Computed values

HSE12s run on W5Mo3 in P4/mmm, (1 1 0) face, 8.9 Å film (remark: doubtful) finished: average DOS within approximately ±0.2 eV of the Fermi level = 0.657 states/eV per atom